DFT results

compound  space group  functional  g(E$_{F}$) [per eV per atom]
Sr$_{2}$Zn$_{4}$InGe$_{3}$  P$\bar{4}$m2  r2SCAN meta-GGA  0.21
MgPd12Ga3  P4/mmm  r2SCAN meta-GGA  0.85